pristine Ru(0001) compared to a-SiO2 with a surface OH density of 4.1 per nm², initial uptake of MoCl5 after the inhibitor (dimethylamino)trimethylsilane (100 Pa; a layer with a one-molecule gap in each cell wherever it stays), precursor at 10 Pa; transition-state theory on optB88-vdW//r²SCAN+rVV10 (no better than guessing on published processes) (remark: r2SCAN+rVV10 missed its lab check on sticking probabilities; first steps on ideal surfaces, not a film's selectivity; one patch of a glass that a learned potential made; the slab has a lower form; this approach missed its lab check on selectivity; uptake on Ru(0001) may be too high); log10 of the uptake rate on Ru(0001) over that on SiO2 (250 °C): 5.6